Computed values

WSeS in P-6m2, -1.2% biaxial strain in the (0001) plane
functional: GFN1-xTB (tight binding)
harmonic mean of the directional hole effective masses: 0.770 m_0
E_strain: 3.655 meV per atom
direction-averaged in-plane stress σ_ip (positive for tension): -2.781 GPa

ScInGa2O6 in R3, +3% biaxial strain in the (0001) plane
functional: DFT (PBE)
harmonic mean of the directional hole effective masses: 2.564 m_0
direction-averaged in-plane stress σ_ip (positive for tension): 10.11 GPa

Sn2GeSi5 in Cm, no. 8, +1% uniaxial strain along [100]
functional: GFN1-xTB (tight binding)
mean atomic volume: 24.4 Å^3/atom

kesterite CZTSe, +2.4% biaxial strain in the (001) plane, other dimensions held
functional: DFT (PBEsol)
nearest-neighbor distance averaged over all atoms: 2.463 Å
minimum first-shell coordination distance d_min of Sn: 2.620 Å
longest Sn–neighbour distance in the first coordination sphere: 2.620 Å

thallium chloride in Cmcm, no. 63
functional: DFT (PBEsol)
bulk modulus K: 21 GPa
expt.: TlCl (cubic, Pm-3m): bulk modulus = 23.56 GPa

TaWMoP3 in P3m1, no. 156
functional: DFT (LDA)
remark: doubtful: the k-mesh, or the interpolation on it, may be too coarse
DOS near E_F (about ±0.2 eV): 0.443 states/eV per atom

Y3InGa3AlN8 in Pm, no. 6, +3% uniaxial strain along [001]
functional: DFT (PBE)
harmonic mean of the directional hole effective masses: 2.428 m_0
E_strain: 5.128 meV per atom
longitudinal stress in uniaxial tension (+) or compression (−): 4.001 GPa

InY3Al2N6 in Cm, no. 8
functional: WC
remark: doubtful: it includes the strain energy of another functional's geometry
formation energy: -1.19 eV/atom

La5AlO9 in P3m1, no. 156
functional: PBE0@PBE
calculated E_g: 4.42 eV

HfSnS2Se2, atomically thin sheet
functional: DFT (PBE)
workfunction: 5.87 eV

SrLa4HgSe8 in I-4, no. 82
functional: PBE+D3(BJ)
average electron effective mass: 0.20 m_0

Ni3Au3Sn2 in R-3m, no. 166, +1.5% biaxial strain in the (11-20) plane, other dimensions held
functional: DFT (r2SCAN)
DOS near E_F (about ±0.2 eV): 0.457 states/eV per atom
E_strain: 5.536 meV per atom
direction-averaged in-plane stress σ_ip (positive for tension): 3.439 GPa